Simulation summary

With HSE06 on r2SCAN+rVV10 geometries, we obtain for a 5-layer stack of WS2 in AbA BcB AbA BaB CbC stacking (sites lettered from the bottom, anions in capitals) (remark: not checked against measurements) a CBM at K vs. vacuum (top surface) of -3.800 eV, a projected weight of the lowest-energy conduction band state on layer 1 from the bottom of 0.00 %, a projected weight of the lowest-energy conduction band state on layer 2 from the bottom of 0.00 %, a projected weight of the lowest-energy conduction band state on layer 3 from the bottom of 0.00 %, a projected weight of the lowest-energy conduction band state on layer 4 from the bottom of 0.00 % and a projected weight of the lowest-energy conduction band state on layer 5 from the bottom of 100 %. With r2SCAN+rVV10, we obtain for a 5-layer stack of MoS2 in AbA CaC AbA BaB AcA stacking (sites lettered from the bottom, anions in capitals) (remark: not checked against measurements) a CBM at K vs. vacuum (top surface) of -4.499 eV, a projected weight of the lowest-energy conduction band state on layer 1 from the bottom of 0.00 %, a projected weight of the lowest-energy conduction band state on layer 2 from the bottom of 100 %, a projected weight of the lowest-energy conduction band state on layer 3 from the bottom of 0.00 %, a projected weight of the lowest-energy conduction band state on layer 4 from the bottom of 0.00 % and a projected weight of the lowest-energy conduction band state on layer 5 from the bottom of 0.00 %. Calculations on a 5-layer stack of BN in Ab Ca Ac Ca Ab stacking (sites lettered from the bottom, anions in capitals) with r2SCAN+rVV10 (remark: not checked against measurements) yield an E_C(M) − E_vac,top of -1.091 eV, a projected weight of the lowest-energy conduction band state on layer 1 from the bottom of 7 %, a projected weight of the lowest-energy conduction band state on layer 2 from the bottom of 24 %, a projected weight of the lowest-energy conduction band state on layer 3 from the bottom of 38 %, a projected weight of the lowest-energy conduction band state on layer 4 from the bottom of 24 % and a projected weight of the lowest-energy conduction band state on layer 5 from the bottom of 7 %. With HSE06 on r2SCAN+rVV10 geometries, we obtain for a stack of 5 WSe₂ monolayers arranged as AbA BaB AcA BaB AbA (sites lettered from the bottom, anions in capitals) (remark: not checked against measurements) a CBM at 0.53 of Γ→K vs. vacuum (top surface) of -3.595 eV, a projected weight of the lowest-energy conduction band state on layer 1 from the bottom of 12 %, a projected weight of the lowest-energy conduction band state on layer 2 from the bottom of 26 %, a projected weight of the lowest-energy conduction band state on layer 3 from the bottom of 24 %, a projected weight of the lowest-energy conduction band state on layer 4 from the bottom of 26 % and a projected weight of the lowest-energy conduction band state on layer 5 from the bottom of 12 %.